We ran HSE06+D3 on Bi2Mo3O12 (P21/c) (remark: D3 may have made this false) and found that its formation energy is -1.70 eV/atom.

We ran r²SCAN+D4 on Tl2TeI6 (P21/c) and found that its formation energy is -0.44 eV/atom.

When GaMo4S8 (F-43m) is calculated with DFT (LDA), the formation energy is -0.91 eV/atom.

We ran MACE-MPA-0 (a learned potential that was trained on PBE), at its own relaxed structure and not DFT's on AlB2-type LuB2 and found that its formation energy is -0.71 eV/atom.